Simulation summary

Task: estimate the r2SCAN+U result for MgV2P2O10H2 (space group P-1).
Answer: nearest neighbours (H–O) 0.98 Å, nearest neighbours (P–O) 1.52 Å, nearest neighbours (V–O) 1.99 Å and nearest neighbours (Mg–O) 2.03 Å

Q: What does r2SCAN+U give for V3Tl2KF12 (space group R-3m)?
A: The nearest neighbours (V–F) is 1.89 Å, the nearest neighbours (Tl–F) is 2.59 Å and the nearest neighbours (K–F) is 2.70 Å.

Q: What does DFT (r2SCAN) give for La3Au4Sn2 (space group C2/m)?
A: The nearest neighbours (Au–Sn) is 2.76 Å and the nearest neighbours (La–Au) is 3.19 Å.

Q: What does DFT (r2SCAN) give for Ni5Pt6Ga (space group Cmmm)?
A: The nearest neighbours (Ni–Pt) is 2.61 Å and the nearest neighbours (Pt–Ga) is 2.64 Å.

Q: What does DFT (r2SCAN) give for Ga2Pd3Y3 (space group Cmcm)?
A: The nearest neighbours (Pd–Ga) is 2.53 Å, the nearest neighbours (Y–Pd) is 2.98 Å and the nearest neighbours (Y–Ga) is 3.06 Å.

Q: What does r2SCAN+rVV10 give for C18H13BrN2O (space group P-1)?
A: The nearest neighbours (H–N) is 1.01 Å, the nearest neighbours (C–H) is 1.08 Å, the nearest neighbours (C–N) is 1.16 Å, the nearest neighbours (C–O) is 1.34 Å, the nearest neighbours (C–C) is 1.36 Å and the nearest neighbours (C–Br) is 1.90 Å.

Q: What does r2SCAN+rVV10 give for MgPa2Sr3P6 (space group C2/m)?
A: The nearest neighbours (Pa–P) is 2.76 Å, the nearest neighbours (Mg–P) is 2.85 Å and the nearest neighbours (Sr–P) is 3.03 Å.

Task: estimate the r2SCAN+rVV10 result for C25H28O4 (space group P1).
Answer: nearest neighbours (C–H) 1.08 Å, nearest neighbours (C–O) 1.23 Å and nearest neighbours (C–C) 1.36 Å

Q: What does r2SCAN+U give for UPbF6 (space group Fm-3m)?
A: The nearest neighbours (U–F) is 2.19 Å and the nearest neighbours (Pb–F) is 2.45 Å.

Q: What does DFT (r2SCAN) give for Ga3Lu5O (space group I4/mcm)?
A: The nearest neighbours (Lu–O) is 2.18 Å, the nearest neighbours (Ga–Ga) is 2.66 Å and the nearest neighbours (Lu–Ga) is 2.95 Å.

Q: What does DFT (r2SCAN) give for PuYRb2O6 (space group Fm-3m)?
A: The nearest neighbours (Pu–O) is 2.01 Å, the nearest neighbours (Y–O) is 2.27 Å and the nearest neighbours (Rb–O) is 3.03 Å.

Q: What does DFT (r2SCAN) give for InTiZr2 (space group C2/m)?
A: The nearest neighbours (Zr–Ti) is 2.93 Å and the nearest neighbours (Zr–In) is 3.05 Å.

Q: What does DFT (r2SCAN) give for Np2NiKS4 (space group Cmcm)?
A: The nearest neighbours (Ni–S) is 2.27 Å, the nearest neighbours (Np–S) is 2.70 Å and the nearest neighbours (K–S) is 3.17 Å.

Task: estimate the r2SCAN+rVV10 result for NbHSe2 (space group R3m).
Answer: nearest neighbours (Nb–H) 1.98 Å, nearest neighbours (H–Se) 2.64 Å and nearest neighbours (Nb–Se) 2.64 Å

Q: What does DFT (r2SCAN) give for Ca3Fe2Cu2As4 (space group P2/c)?
A: The nearest neighbours (Cu–As) is 2.36 Å, the nearest neighbours (Fe–As) is 2.43 Å and the nearest neighbours (Ca–As) is 2.94 Å.

Task: estimate the r2SCAN+U result for Na2Cu(SO4)2·6H2O (space group P21/c).
Answer: nearest neighbours (H–O) 0.97 Å, nearest neighbours (S–O) 1.47 Å, nearest neighbours (Cu–O) 1.95 Å and nearest neighbours (Na–O) 2.37 Å

Q: What does r2SCAN+rVV10 give for HgCs2Se2 (space group Pbam)?
A: The nearest neighbours (Hg–Se) is 2.43 Å and the nearest neighbours (Cs–Se) is 3.67 Å.

Q: What does DFT (r2SCAN) give for Fe3Co4Zn (space group P4/mmm)?
A: The nearest neighbours (Fe–Co) is 2.43 Å and the nearest neighbours (Co–Zn) is 2.48 Å.

Task: estimate the DFT (r2SCAN) result for ordered Hf0.5Zr0.5Ni2Al (space group P-6m2).
Answer: nearest neighbours (Ni–Al) 2.44 Å, nearest neighbours (Hf–Ni) 2.67 Å and nearest neighbours (Zr–Ni) 2.70 Å

Q: What does DFT (r2SCAN) give for Sr2PdO4 (space group Pbam)?
A: The nearest neighbours (Pd–O) is 2.02 Å and the nearest neighbours (Sr–O) is 2.43 Å.

Task: estimate the DFT (r2SCAN) result for Pd2IrRu (space group R3m).
Answer: nearest neighbours (Ru–Ir) 2.60 Å, nearest neighbours (Ru–Pd) 2.71 Å and nearest neighbours (Pd–Pd) 2.74 Å

Task: estimate the r2SCAN+U result for Mn3Cu3O8 (space group P4_32_12).
Answer: nearest neighbours (Mn–O) 1.88 Å and nearest neighbours (Cu–O) 1.98 Å

Q: What does DFT (r2SCAN) give for La2Mg3Sn4 (space group Cmce)?
A: The nearest neighbours (Mg–Sn) is 2.83 Å and the nearest neighbours (La–Sn) is 3.42 Å.

Task: estimate the r2SCAN+rVV10 result for Rb2TeCl4F2 (space group C2/m).
Answer: nearest neighbours (Te–F) 2.05 Å, nearest neighbours (Te–Cl) 2.57 Å and nearest neighbours (Rb–F) 2.80 Å

Task: estimate the DFT (r2SCAN) result for Sc6Rh5Ge (space group Immm).
Answer: nearest neighbours (Sc–Rh) 2.76 Å and nearest neighbours (Sc–Ge) 2.82 Å

Q: What does DFT (r2SCAN) give for NiSrGe (space group P2_13)?
A: The nearest neighbours (Ni–Ge) is 2.30 Å and the nearest neighbours (Sr–Ni) is 2.99 Å.

Task: estimate the DFT (r2SCAN) result for YRh5Sn2 (space group Immm).
Answer: nearest neighbours (Rh–Sn) 2.57 Å and nearest neighbours (Y–Rh) 2.95 Å

Task: estimate the DFT (r2SCAN) result for SnIrCoTi (space group F-43m).
Answer: nearest neighbours (Co–Sn) 2.70 Å, nearest neighbours (Ir–Sn) 2.70 Å and nearest neighbours (Ti–Co) 2.70 Å

Q: What does DFT (r2SCAN) give for IrV6Sb (space group Pm-3)?
A: The nearest neighbours (V–V) is 2.33 Å, the nearest neighbours (V–Ir) is 2.68 Å and the nearest neighbours (V–Sb) is 2.73 Å.

Task: estimate the DFT (r2SCAN) result for Cu2CdSnS4 (space group Pmn21).
Answer: nearest neighbours (Cu–S) 2.30 Å, nearest neighbours (Sn–S) 2.43 Å and nearest neighbours (Cd–S) 2.55 Å

Q: What does DFT (r2SCAN) give for LaMnNi4H7 (space group F-43m)?
A: The nearest neighbours (Ni–H) is 1.63 Å, the nearest neighbours (Mn–H) is 1.92 Å and the nearest neighbours (La–H) is 2.69 Å.

Q: What does DFT (r2SCAN) give for PrSb5O12 (space group R-3m)?
A: The nearest neighbours (Sb–O) is 1.98 Å and the nearest neighbours (Pr–O) is 2.67 Å.